Simulation summary

Crystal	Symmetry	Theory	Crystallographic density D$_x$ [g/cm³]	⟨d$_{NN}$⟩ [Å]	Lattice parameter a [Å]	b-axis lattice constant [Å]	Lattice parameter c [Å]	Minimum pair distance r$_{min}$ around Ge sites [Å]	measured
Ge	Cmcm	DFT-PBE	4.667	2.483	4.078	11.32	13.44	2.479	Ge (Fd-3m): density 5.33 g/cm³ (300 K, intrinsic)